At the r2SCAN+rVV10 on rev-vdW-DF2 geometries level, an ordered monolayer of the thiol C8H18S (R-SH → RS* + ½ H2, R = octyl) on unmodified cobalt (0001) (molecular coverage 4.76 nm⁻², 1 per periodic cell) (remark: not checked against measurements; uncertain by about 0.2 μB) shows a Δμ$_{spin}$ of the ferromagnetic slab (coated − uncoated) of 0.0 μB per molecule.